Q: What does revTPSS give for Sr3Co2S5Cl2 in I4/mmm, No. 139 (remark: doubtful: it includes the strain energy of another functional's geometry)?
A: The formation energy is -1.34 eV atom⁻¹.

Task: estimate the PBE result for LiC in Immm, No. 71 (+2% biaxial strain in the (010) plane).
Answer: computed lowest direct bandgap 3.631 eV

Q: What does PBEsol give for β-Ga2O3 in C2/m (-1% biaxial strain in the (100) plane)?
A: The distance from gallium to the furthest atom in its first coordination sphere is 2.064 Å and the out-of-plane strain ε⊥ for the (100) orientation is 1.281 %.

Task: estimate the TPSS result for Al2NP in R3m, No. 160 (-1.2% biaxial strain in the (0001) plane).
Answer: E_strain 3.123 meV per atom and mean biaxial stress (tension positive) -2.633 GPa